{"formula": "inverse spinel Mg2SnO4", "sg": "Imma, No. 74", "case": "Li on the Mg site (LiMg), 4e site, x = 0, y = 0.25, z = 0.64, in the growth limit that most favours the defect", "xc": "r²SCAN with HSE06 band edges", "remark": "further charges may be stable", "formation energy with Fermi level in mid gap [eV]": 1.08}